{"formula": "In2AlNAs2", "sg": "P3m1", "xc": "PET-MAD-S 1.6 (machine-learned potential)", "elastic constant C44 [GPa]": 28.62}